Calculated properties

| formula | symmetry | system | method | remark | result |
|---|---|---|---|---|---|
| MgAlCrO4 | Imma | (110) surface, ending in half a plane of Mg over AlCrO4 | r2SCAN+U | - | moment within spheres of topmost atoms (Cr) 2.38 μB |
| CrIr3 | Pm-3m | (110) surface, ending in half a plane of CrIr over 2 Ir | r2SCAN | - | moment within spheres of topmost atoms (Ir) 0.35 μB; moment within spheres of topmost atoms (Cr) 3.24 μB |
| (110)-oriented Y2FeC4 surface | Ibam | Y-terminated, with C beneath | r2SCAN | - | moment within spheres of topmost atoms (Fe) 0.38 μB |
| (11-3)-oriented AgSbAsO6 surface | C2/c | O-terminated, with half a layer of Ag, AsO2 and O beneath | r2SCAN | - | moment within spheres of topmost atoms (Ag) 0.01 μB |
| (100)-oriented K2OsCOBr5 surface | Pnma | O-terminated, with Br, C and OsBr2 beneath | r2SCAN+rVV10 | - | moment within spheres of topmost atoms (Os) 0.43 μB |
| (001)-oriented scheelite-type gadolinium orthovanadate surface | - | terminated by 2 O, with GdV beneath | r2SCAN | - | moment within spheres of topmost atoms (Gd) 6.86 μB |
| (11-1)-oriented Cs2NaMnF6 surface | C2/m | Cs-terminated, with F beneath | r2SCAN+U | - | moment within spheres of topmost atoms (Mn) 3.28 μB |
| NaLaNiWO6 | P21/m | (100) surface, ending in 2 O over O and LaNiW | r2SCAN+U | - | moment within spheres of topmost atoms (Ni) 1.59 μB |
| (110)-oriented VRh surface | Cmmm | Rh-terminated, with V beneath | r2SCAN | - | moment within spheres of topmost atoms (V) 1.45 μB |
| (103)-oriented Ba2TmCu3O6 surface | P4/mmm | O-terminated, with O and O beneath | r2SCAN | 4f moments left out | moment within spheres of topmost atoms (Cu) 0.32 μB |
| (10-11)-oriented Rb3W2Cl9 surface | P6_3/mmc | Cl-terminated, with Rb beneath | r2SCAN+U+rVV10 | - | moment within spheres of topmost atoms (W) 1.77 μB |
| (0001)-oriented Bi6MnSe10 surface | R-3m | Se-terminated, with Bi, Se, Bi, Se, Se, Bi and Se beneath | r2SCAN+rVV10 | - | moment within spheres of topmost atoms (Mn) 4.46 μB |